compound; symmetry; method; remark; result
Ca3Fe2PbO9; P-3m1; PBEsol; -; "elastic constant C13 49.39 GPa; elastic constant C33 88.51 GPa; elastic constant C44 55.64 GPa; largest spin moment on one atom 2.206 μB; Poisson's ratio (Hill average) 0.237; longitudinal speed of sound in a polycrystal 5.442 km/s"
CaZr2Ir2; I4/mmm; HSE06; without LO-TO splitting; highest zone-center phonon frequency 240 cm-1
HfNbTi2N4; Cmmm; rSCAN; -; density of states within about 0.2 eV of the Fermi level 0.413 states/eV per atom
cesium platinide; Fm-3m; r²SCAN; without LO-TO splitting; highest zone-center phonon frequency 61 cm-1